Calculated properties

With PBEsol, we obtain for AlAs (F4̄3m) (fully relaxed (110)[001] shear deformation) (remark: not checked against measurements; the crystal gives way abruptly) an engineering shear strain at peak shear stress of 26.7 %. Calculations on an O atom (bonded to 3 Al at 1.77 to 1.87 Å; 2.4 Å from the defect's centre; 5.3 Å into the amorphous Al2O3 from the other interface) at an O vacancy (charge 0; 5.2 Å into the amorphous Al2O3 from the interface) in a stack of amorphous Al2O3 on amorphous InGa3Zn2O8 with PBEsol ΔSCF on HSE06 geometries (remark: atoms' shifts narrowly missed their lab check; one small model of the interface) yield an O 1s binding energy shift relative to the average inside the defect-free amorphous Al₂O₃ of -0.06 eV, a ΔE_init(O 1s) relative to the mean binding energy inside defect-free a-Al₂O₃ of 0.25 eV and a final-state shift ΔE_FS(O 1s) vs. the mean line inside a-Al₂O₃ without the defect of -0.31 eV. Calculations on an O atom (bonded to 1 Zn at 1.98 Å and 3 In at 2.11 to 2.34 Å; 4.7 Å from the defect's centre; 2.4 Å into the amorphous In3GaZn2O8 from the interface) at an O vacancy (charge 0; 5.2 Å into the amorphous In3GaZn2O8 from the interface) in a stack of Al₂O₃ on In₃GaZn₂O₈ (both amorphous) with HSE06 (remark: one small model of the interface) yield an IAO-derived net atomic charge q(O) in the ground state of -0.97 e. Calculations on Ta substituting for Zr adjacent to Mg substituting for Zr in baddeleyite (ZrO₂) (charge 0, spin 1/2, about C1 symmetry, nucleus: O with 2 Zr at 2.02 Å and 1 Mg at 2.12 Å, 2.73 Å from the atom with the most spin) with HSE06 (remark: this charge is never the stable one) yield a spin-up minus spin-down p occupation in the atom's PAW sphere of 0.028 electrons. Calculations on the reaction Si-O + H2 → Si-H + H-O of one molecule with one Si-O bond in bond-switching model of amorphous SiO₂ at normal density (for cleavage of one 1.62 Å bond selected for a low transition-state energy, where the attacked Si has 4 O neighbors and the departing O has 2 Si neighbors, with an Si–O–Si angle of 122°) with r2SCAN+rVV10 (remark: this method missed its lab check on reaction energies; the glass is a bond-switching model; the attacked bond doesn't fully break) yield an energy of the product minus that of the free molecule plus the empty glass of 1.01 eV. Calculations on initially bare Ag(111), after adsorbing 1.2 N per nm² (0.86 nm² cell) with r2SCAN+rVV10 yield a mean Bader charge before modification of surface Ag bonded to 1 N of the added atoms of -0.02 e, a ⟨q_Bader⟩ after modification, surface Ag coordinated by 1 added N of 0.17 e, an average initial length of the Ag–Ag back bonds left unbroken by the modification, for surface Ag atoms that bond to 1 added N of 2.881 Å and a d_bb(Ag–Ag), mean over intact back bonds, after modification, surface Ag bonded to 1 added N of 2.922 Å. With HISS, we obtain for an O dangling bond (backed by two Hf) with added H near the interface of amorphous HfO2 on monolayer WS2 (1.4 Å into the amorphous HfO2 from interface 2) (remark: one site in one model; a lower structure may be missing; not checked against measurements) a binding energy of H relative to a free H atom (positive if bound), charge state 0 before and after binding of 5.39 eV, an energy released on binding a free H atom, Fermi level at the valence band maximum of monolayer WS₂ of 5.39 eV, a binding energy (positive if bound) relative to a free H atom, Fermi level at mid-gap of monolayer WS₂ of 4.39 eV and a binding energy (positive if bound) relative to a free H atom, Fermi level at the CBM of monolayer WS₂ of 3.31 eV. Calculations on Sᵢ migration in sinoite (Si₂N₂O) (path: the lowest for long-range travel along one line, charge -2) with r²SCAN (remark: it may have changed its form; not checked against measurements) yield an E_m at -2% biaxial (001) in-plane strain of 0.956 eV and a hopping barrier at ε = -1% under uniaxial stress σ ∥ [100] of 0.930 eV. With ωB97M-V/SMD//B3LYP-D4, we obtain for the aqueous cleavage of the Si-H bond of Si(OSiH3)3-H (a cluster model of silicon's native oxide) by HF with acetic acid (explicit solvation by 3 extra waters, 1 molar etchant in preassociated form, associative channel) (remark: this method missed its lab check) a reactant complex (RC) electronic energy relative to infinitely separated reactants of -32.3 kJ mol⁻¹. Calculations on the recoil ejection of AlF2 from the surface of OH-terminated a-Al₂O₃, reconstructed, then dosed with HF at 5.4 nm⁻² (centre-of-mass kick of 10.2 eV on AlF₂ along the outward normal, anchored by 2 Al-O and 1 Al-F bonds, Al 1.29 Å under the highest atom, 1.11 nm² cell, 0 K, one trajectory, fragment defined as the kicked atoms plus attached ligands, excluding any that came off) with r2SCAN molecular dynamics (remark: may be off, as the trajectory didn't conserve energy well; a learned potential made the glass) yield a magnetization inside the outgoing fragment's atomic spheres at 10.3 fs of 0.00 Bohr magnetons, a magnetization inside the outgoing fragment's atomic spheres at 20.8 fs of 0.00 Bohr magnetons, a magnetization inside the outgoing fragment's atomic spheres at 32.8 fs of 0.00 Bohr magnetons, a magnetization inside the outgoing fragment's atomic spheres at 47.8 fs of 0.00 Bohr magnetons, a magnetization inside the outgoing fragment's atomic spheres at 65.8 fs of 0.00 Bohr magnetons and a magnetization inside the outgoing fragment's atomic spheres at 98.17 fs of 0.00 Bohr magnetons. Calculations on the fourth intermediate in the aqueous cleavage of the Zr-O bond of Zr(OH)3-OSi(OH)3 (a cluster model of a silicate of Zr) by H2O2 (keeping its O-O bond) (3 further explicit waters, etchant at 1 mol/L, a path on which the metal first binds the new group; at this point: with the bond whole and a new group other than water on the metal) with B3LYP-D4/C-PCM yield a length of the Zr–O bond to the leaving group of 2.569 Å. Calculations on the reaction Ti(N(CH3)2)2(NH3)Cl2* → Ti(N(CH3)2)2(NH3)Cl* + Cl* on N/Ti-terminated TiN(100) with harmonic transition-state theory on RPBE//rev-vdW-DF2 yield a log10(k_1/s⁻¹), forward step, T = 200 °C of 3.2, a log10(k_1/s⁻¹), forward step, T = 300 °C of 4.8 and a log10(k_1/s⁻¹), forward step, T = 400 °C of 5.9.